{"formula": "regular Si-Si bond with added H and Cl near the interface of SiO2 on Si(001) (model 2)", "case": "1.9 Å into the Si from interface 1", "xc": "r2SCAN", "remark": "one site in one model; not checked against measurements", "binding energy (positive if bound) relative to a free H atom and a free Cl atom (charge +2 before and after) [eV]": 4.61, "binding energy (positive if bound) relative to a free H atom and a free Cl atom (charge +1 before and after) [eV]": 4.84, "binding energy (positive if bound) relative to a free H atom and a free Cl atom (charge 0 before and after) [eV]": 4.91, "binding energy (positive if bound) relative to a free H atom and a free Cl atom (Fermi level at the VBM of Si) [eV]": 4.91, "binding energy (positive if bound) relative to a free H atom and a free Cl atom (Fermi level at mid-gap of Si) [eV]": 4.91, "binding energy (positive if bound) relative to a free H atom and a free Cl atom (Fermi level at the CBM of Si) [eV]": 4.91}